We ran r2SCAN+U on Zn3FeO4 in P21 and found that its calculated minimum direct energy gap is 0.23 eV.
We ran DFT (r2SCAN) on ZnGa2TiO6 in P21/c and found that its calculated minimum direct energy gap is 3.26 eV.
When Y2BeO4 in Fddd is calculated with hybrid DFT (HSE06), the calculated minimum direct energy gap is 5.17 eV and the calculated band gap with SOC is 5.11 eV.
When Pd2TiO4 in P2/m is calculated with HSEsol, the calculated minimum direct energy gap is 1.10 eV, the calculated band gap with SOC is 1.10 eV, the mass density is 6.92 g cm⁻³ and the energy relative to competing phases is 54 meV per atom.
We ran hybrid DFT (HSE06) on Sc2OH4 in R3m and found that its calculated minimum direct energy gap is 0.92 eV.
When Cs2CuO3 in Cmcm is calculated with DFT (r2SCAN), the calculated minimum direct energy gap is 0.69 eV.
When Ge3N4 in Imma is calculated with hybrid DFT (HSE06), the calculated minimum direct energy gap is 2.05 eV.
We ran DFT (r2SCAN) on Ba3HfO5 in Aem2 and found that its calculated minimum direct energy gap is 2.65 eV.